Simulation summary

With MACE-MPA-0+D3(BJ) (machine-learned potential), we obtain for CsRbO8BrCl (R3m) an E_f of -0.80 eV atom⁻¹.
With DFT (r2SCAN), we obtain for CdCu₂GeSe₃Te (Cm) an E_f of -0.36 eV atom⁻¹.